r²SCAN predicts that the (110) surface of ThNiSn [F-43m] (ending in ThNiSn over ThNiSn) has an E_surf of 1.47 J/m^2. r²SCAN predicts that a wurtzite MnSe(112̄0) slab (MnSe-terminated, with MnSe beneath) has an ESS − EV (filled surface states) of 0.10 eV and an isotropic surface stress f (tensile positive) of 0.2 N/m. r2SCAN+rVV10 gives PtSn3S8 [R-3m] a computed energy band gap of an isolated layer of 1.77 eV, a computed smallest direct gap of the isolated layer of 1.95 eV and a computed monolayer bandgap with SOC of 1.79 eV. r2SCAN+rVV10 predicts that an In₂S₃(010) slab [Cc, monoclinic] (InS₂-terminated, with InS beneath, from the bulk band edges) has an electron affinity (EA) of 4.50 eV. r2SCAN+rVV10 gives C₈H₈BiCl₃N₄ [P1̄, triclinic] a nearest-neighbour C–H distance of 1.08 Å, a nearest-neighbour C–N distance of 1.33 Å, a nearest-neighbour Bi–N distance of 2.52 Å, a nearest-neighbour Bi–Cl distance of 2.60 Å and a nearest-neighbour H–Cl distance of 2.75 Å. HSE gives the (010) surface of Ho2Zn(SO4)2(TeO3)2 [P-1] (ending in O over O and OTe, from the bulk band edges) (remark: 4f levels left out) an ionization energy of 8.45 eV. r²SCAN predicts that the (10-10) surface of SrGaGe [P63/mmc] (ending in half a plane of Sr over GaGe) has an isotropic surface stress f (tensile positive) of 0.7 N/m. r2SCAN with HSE06 band edges predicts that N_S in BiGa₂S₄ [P4/nnc, tetragonal] (at the chemical potential limit most favorable to the defect) has a defect formation energy at mid-gap of 2.04 eV.